Computed values

PBEsol on r²SCAN geometries run on cubic ZnTe (F4̄3m), shifted (110) antiphase boundary, with an in-plane translation away from the ideal structure (remark: not checked against measurements) finished: fault energy per unit area = 372 mJ/m²
r2SCAN meta-GGA run on hexagonal CdS (P6₃mc), (0001) I1 intrinsic stacking fault, ε_∥ = +2% (biaxial, in-plane, tension positive) (remark: not checked against measurements) finished: fault energy per unit area = 9.3 mJ/m²